Simulation summary

r2SCAN meta-GGA run on Ga8BiAs7 (F-43m, no. 216), point defect Va(As) (q = 0), Wyckoff position 24g (0.0, 0.25, 0.25), As-rich limit finished: formation energy of the unrelaxed defect = 3.64 eV